Computed values

We ran HSE06 on r2SCAN geometries on a Ga atom (neighbours O at 1.83, 1.84 and 1.92 Å; H at 1.62 Å; nearest metal In at 3.08 Å; 1.62 Å from the defect) at an O vacancy holding two H (charge +2; as one H on metal and a hydroxyl; the missing O was bonded to 2 In and 1 Ga; nearest metals Ga at 1.8 Å, In at 2.1 Å, In at 3.0 Å, Ga at 3.7 Å and Ga at 3.7 Å) in InGaZnO4 (amorphous) (remark: such values missed their lab check; a learned potential made the glass; the sign means little, as η is near 1) and found that its ⁷¹Ga NMR quadrupolar coupling parameter C_Q is -16.9 MHz and its electric field gradient asymmetry parameter is 0.97.